DFT results

Sn2Ge2Si9C [Cm] was studied in DFT (LDA) (remark: doubtful: it includes the strain energy of another functional's geometry), where its energy of mixing from Ge4Si9C and Sn4Si9C in the Cm structure equals 7.172 meV/atom.

Sn3GeSi9C [Cm] was studied in BEEF-vdW (remark: doubtful: it includes the strain energy of another functional's geometry), where its energy of mixing from Ge4Si9C and Sn4Si9C in the Cm structure equals 5.794 meV/atom.

SnGe3Si9C [Cm] was studied in DFT (LDA) (remark: doubtful: it includes the strain energy of another functional's geometry), where its energy of mixing from Ge4Si9C and Sn4Si9C in the Cm structure equals 9.641 meV/atom.